Compound & Symmetry & System & Theory & Remark & Result \\
\hline
trinickel aluminide & Pm$\bar{3}$m, no. 221 & L1₂, (111) plane, [1$\bar{1}$0] shear direction, other stresses zero & DFT-PBEsol & - & strain perpendicular to the slip plane at a shear strain of 17.5% 0.3 %; strain perpendicular to the slip plane at a shear strain of 19.2% 0.3 %; strain perpendicular to the slip plane at a shear strain of 21% 0.3 % \\
Cu6Sn5 & C2/c & η′-phase structure, axes b < c < a, β = 98°, in shear on (110) along [1-10], other stresses relaxed & DFT-r2SCAN & - & strain perpendicular to the slip plane at a shear strain of 19.2% 2.0 %; strain perpendicular to the slip plane at a shear strain of 21% 1.9 % \\
zirconium monocarbide & Fm$\bar{3}$m, no. 225 & shear plane (110), shear direction [1$\bar{1}$0], remaining stresses zero & DFT-r2SCAN & past the first instability in r2SCAN & strain perpendicular to the slip plane at a shear strain of 14% 2.2 %; strain perpendicular to the slip plane at a shear strain of 17.5% 3.4 %; strain perpendicular to the slip plane at a shear strain of 21% 4.8 %; strain perpendicular to the slip plane at a shear strain of 24.5% 6.5 %; strain perpendicular to the slip plane at a shear strain of 28% 8.3 %; strain perpendicular to the slip plane at a shear strain of 31.5% 10.3 % \\
Ag & Fm-3m & in shear on (110) along [001], other stresses relaxed & DFT-r2SCAN & - & strain perpendicular to the slip plane at a shear strain of 1.4% 0.0 %; strain perpendicular to the slip plane at a shear strain of 3.5% -0.1 %; strain perpendicular to the slip plane at a shear strain of 7% -0.3 %; strain perpendicular to the slip plane at a shear strain of 10.5% -0.7 %; strain perpendicular to the slip plane at a shear strain of 14% -1.2 % \\